Calculated properties

Q: What does r2SCAN+rVV10 give for the reaction Mg-O + HCl → Mg-Cl + H-O of one molecule with one Mg-O bond in a-MgSiO3 (one 2.1 Å bond taken as typical, Mg (attacked, 5 O neighbours) and O (leaving, 1 Si and 3 Mg neighbours at 89°, 94° and 141° to the bond), once reacted) (remark: a learned potential made the glass; other bonds change too; the molecule falls apart with no barrier)?
A: The Bader charge on the attacked Mg atom is 1.68 e, the Bader charge of the leaving oxygen is -1.52 e, the Bader charge on the Cl atom of the molecule is -0.83 e and the Bader charge of the transferred hydrogen is 0.68 e.